Computed values

## HfZr₃ (space group P6₃/mmc), (0001) surface plane, 10.2 Å thick film
PBEsol results
density of states within about 0.2 eV of the Fermi level: 1.454 states/eV per atom